Simulation summary

compound; symmetry; case; method; remark; ideal compressive strength (estimated at r2SCAN's peak strain) [GPa]
rhombohedral GeTe; R3m; polar rhombohedral structure, in compression along [2-1-10], other stresses relaxed; HSE06 on r2SCAN geometries; "not checked against measurements; a rough estimate, from a coarse k-mesh; in r2SCAN an instability sets in before the peak"; 16.3